First-principles data

SnTe5 [#10] / DFT-PBEsol / net moment: 0.00 μB per atom
V3BaO8 [#11] / r2SCAN+U / net moment: 0.00 μB per atom
Mn3Se2S4 [#156] / DFT-r2SCAN (remark: the magnetic order is undecided) / net moment: 1.00 μB per atom
Co2Dy3Si3 [#63] / DFT-r2SCAN (remark: 4f moments left out) / net moment: 0.00 μB per atom